First-principles data

DFT (PBEsol) predicts that Ir2CuGa (Fm-3m) (on the lattice of Ir2CuAl) has a DOS within ~0.2 eV of E<sub>F</sub> of 0.987 states/eV per atom and an average electron speed at the Fermi level of 3.755 10⁵ m/s.
MS-PBEl predicts that trigonal Rh<sub>2</sub>Ga<sub>2</sub>Sn (P-3m1, no. 164) has a DOS within ~0.2 eV of E<sub>F</sub> of 0.520 states/eV per atom.
SG4 predicts that orthorhombic SrSn (Cmcm, no. 63) has a DOS within ~0.2 eV of E<sub>F</sub> of 0.507 states/eV per atom and an average electron speed at the Fermi level of 4.160 10⁵ m/s.
DFT (PBEsol) gives orthorhombic ordered Ba<sub>0.5</sub>Sr<sub>0.25</sub>Ca<sub>0.25</sub> (Cmmm, no. 65) a DOS within ~0.2 eV of E<sub>F</sub> of 1.155 states/eV per atom, an arithmetic mean of the Voigt and Reuss shear moduli of 7.15 GPa, a Young's modulus E in the Hill approximation of 17.72 GPa, a Drude plasma energy ħω_p averaged over directions of 2.541 eV, a ρ<sub>0λ</sub> averaged over transport directions of 27.02 10⁻¹⁶ Ω m² and a polycrystalline Poisson's ratio ν (Hill average) of 0.239.
WC gives PdAuAgIn (P42/mmc) a DOS within ~0.2 eV of E<sub>F</sub> of 0.361 states/eV per atom.
PBEsol+SOC gives Ba2IrZnO6 (Fm-3m) (remark: not the ground state) a DOS within ~0.2 eV of E<sub>F</sub> of 0.507 states/eV per atom, a maximum local spin moment of 0.810 Bohr magnetons and a maximum absolute local orbital moment of 0.084 Bohr magnetons.
r2SCAN+SOC predicts that orthorhombic Cs<sub>2</sub>HgI (Cmcm, no. 63) (in the Cs<sub>2</sub>HgBr lattice) has a DOS within ~0.2 eV of E<sub>F</sub> of 0.451 states/eV per atom.
hybrid DFT (HSE06) gives orthorhombic HfNb<sub>3</sub>CN<sub>3</sub> (Amm2, no. 38) a DOS within ~0.2 eV of E<sub>F</sub> of 0.230 states/eV per atom.
SG4 gives orthorhombic TaPt<sub>2</sub> (Cmcm, no. 63) a DOS within ~0.2 eV of E<sub>F</sub> of 0.449 states/eV per atom.
hybrid DFT (HSE06) predicts that orthorhombic Mg<sub>2</sub>Rh<sub>3</sub>In (Cmmm, no. 65) (uniaxially strained by -0.75% along [100]) has a DOS within ~0.2 eV of E<sub>F</sub> of 0.315 states/eV per atom, an E(ε) − E(0) of 0.496 meV per atom and a σ<sub>uniaxial</sub> (tensile > 0) of -1.462 GPa.
vdW-DF2 predicts that tetragonal HfPdNi<sub>2</sub>Ge<sub>2</sub> (P4mm, no. 99) (+2% (001) biaxial strain) has a DOS within ~0.2 eV of E<sub>F</sub> of 0.932 states/eV per atom.
r2SCAN-L gives rhombohedral CaZrBi<sub>2</sub> (R-3m, no. 166) a DOS within ~0.2 eV of E<sub>F</sub> of 0.242 states/eV per atom and an average electron speed at the Fermi level of 5.162 10⁵ m/s.